Simulation summary

PBEsol on r²SCAN+rVV10 geometries predicts that a freestanding ZrO2 membrane with (100) faces and 6 cation layers, derived from the antipolar orthorhombic Pbca polymorph (indexed with a = 10.1 Å, b = 5.3 Å, c = 5.1 Å, clean slab biaxially strained by -3%) (remark: not checked against measurements) has a γ_surf (mean of both faces, relative to the equally strained crystal) of 1.9 J/m^2, an energy above the unstrained bulk P21/c phase of 589.8 meV per cation, an E_rel of the parent bulk at equal strain (ref. unstrained bulk m-phase, P21/c) of 104.7 meV per cation and a magnitude of the vacuum potential step across the slab of 0.00 eV.
r²SCAN on r²SCAN+rVV10 geometries predicts that an unsupported 8-cation-layer Hf0.5Zr0.5O2 (-101) slab cleaved from the monoclinic P21/c phase (Hf and Zr alternating plane by plane, 3 surface O swapped for 2 F apiece on each side of a cell of area 35 Å²) (remark: not checked against measurements) has a γ_surf (mean of both faces, relative to the crystal and free HF and H2O at 0 K) of -1.0 J/m^2, an energy measured from bulk monoclinic (P21/c) and reservoirs of free HF and H2O at 0 K of -285.5 meV per cation, an energy of the exchange reaction between the bare film and HF, evolving H2O, per O replaced by 2 F (negative if exothermic) of -1.875 eV and a magnitude of the vacuum potential step across the slab of 0.00 eV.
LDA on r²SCAN+rVV10 geometries predicts that an unsupported 8-cation-layer (001) slab cleaved from ferroelectric o-HfO2 (Pca21) (polar along c, added OH⁻/H⁺ ion pairs at 1 per 26 Å² cell, anion on the positive face and cation on the negative) (remark: not checked against measurements) has a γ_surf (mean of both faces, relative to the crystal and free H2O at 0 K) of 1.4 J/m^2, an E_rel w.r.t. monoclinic P21/c bulk and H2O(g) at 0 K of 327.9 meV per cation and an E(parent bulk) − E(monoclinic P21/c bulk) of 48.6 meV per cation.
r²SCAN on r²SCAN+rVV10 geometries gives a substrate-free film of 10 cation planes cut parallel to (110) from a halite-type MgO crystal (Fm-3m) (2×2 cell, with 1 × (3 O replaced by 2 N) on each face per 50 Å² cell) (remark: not checked against measurements) a γ_surf (mean of both faces, relative to the crystal and free NH3 and H2O at 0 K) of 5.1 J/m^2, an energy relative to the bulk rock salt (Fm-3m) phase and free NH3 and H2O at 0 K of 789.5 meV per cation, a formation energy from the clean slab per 2 N substituted for 3 O (NH3 consumed, H2O released, negative if exothermic) of 7.996 eV and a magnitude of the vacuum potential step across the slab of 0.01 eV.